Calculations on BaGdFe2O5 (Pmma) with r2SCAN+U yield an electron mass parallel to the c-axis of 0.69 mₑ, an electron effective mass along a of 1.4 mₑ and an effective mass of electrons along the crystallographic b axis of 2.7 mₑ.